Within LDA on r2SCAN+rVV10 geometries, a free-standing wurtzite (P6_3mc) AlN(0001) slab with 7 cation layers (p(2×2), +P face capped with 3 OH⁻ and −P face with 3 H⁺, 1 In on Al sites per 33 Å², dopants in the top cation layer of the −P face) (remark: the same calculation in r2SCAN+rVV10 missed its lab check) is found to have an E_seg of In from mid-film, negative = favorable of -0.089 eV per In.

the reaction Hf(N(CH3)2)3Cp(g) + SiH3CH3(g) → HfSi(s) + 9/2 C2H4(g) + 3 HCN(g) + 4 H2(g) was studied in r2SCAN+rVV10//rev-vdW-DF2 (remark: this method missed its lab check, putting depositions too far uphill), where its reaction energy from total electronic energies equals 9.95 eV, its ΔG_rxn (200 °C, each gas at 1 bar) equals 2.41 eV, its ΔG_rxn (300 °C, each gas at 1 bar) equals 1.06 eV and its ΔG_rxn (400 °C, each gas at 1 bar) equals -0.29 eV.

Within ωB97M-V/SMD//B3LYP-D4 with 12 explicit outer waters, [Ce(H₃SiO₄)(OH)(H₂O)₆]²⁺(aq) (square antiprismatic, singlet, ligand bound by 1 O, protonated at O ×3; ligand, in any protonation state: silicate) is found to have a total outer-water charge (IAO) of 0.61 e.

the Σ7 (321)[-111] symmetric tilt grain boundary in rock-salt HfN was studied in PBEsol + SOC + Landauer transport (remark: the same calculation in r2SCAN missed its lab check on pure metals' clean boundaries), where its RA equals 1.51 fΩ m², its mean electron reflectance equals 63.2 % and its Landauer conductance per unit cross-sectional area equals 0.4175 ×10¹⁵ S/m².

Within DFT (PBEsol), the band of the symmetric Si-C stretch of CH3 bonded to Si (mixed with the motion of the slab's own bonds; symmetric Si-O stretch of O bonded to two Si; one mode per cell) at the reacting site after the step O-H* + SiMe3(OEt) → O-SiMe2(OEt)* + CH4 on α-cristobalite SiO₂(101) surface with 4.9 single silanol groups per nm² (1.6 nm² surface cell) (remark: such values missed their lab check in r2SCAN+rVV10; the product may have lower forms; less sure, as it couples to atoms that were held) is found to have a wave number (harmonic) of 595 cm-1.

Nb impurity in NiSi (Pnma) (chemical potentials bounded by the elemental phases or spontaneous vacancy formation, competing compounds not considered) was studied in PBEsol on r2SCAN geometries (remark: not checked against measurements; this route is in doubt), where its Q_int (equilibrium, Ni-rich, from the most stable site) equals 4.13 eV and its Q_int (equilibrium, Si-rich, from the most stable site) equals 4.13 eV.

A B atom occupying a Ga lattice site paired with an In atom occupying a Ga lattice site (B_Ga–In_Ga) in wurtzite GaN (charge +1, C1 symmetry, atom: the defect's B, with 3 N as neighbours) was studied in DFT (r2SCAN), where its Einstein frequency along the stiffest axis (all other atoms fixed) equals 838 cm-1, its middle principal Einstein frequency of the atom with the rest of the lattice held fixed equals 782 cm-1 and its Einstein wavenumber along the softest principal axis (all other atoms fixed) equals 602 cm-1.

the aqueous equilibrium [Mn(C6H6O7)(H2O)3] + H2O ⇌ [Mn(C6H5O7)(H2O)4]⁻ + H⁺ (ligand, in any protonation state: citrate) was studied in ωB97M-V/C-PCM//B3LYP-D4 with no outer waters and a literature proton hydration energy (remark: the same calculation in ωB97M-V/SMD missed its lab check), where its acid dissociation constant (pKa) at 25 °C equals 6.9.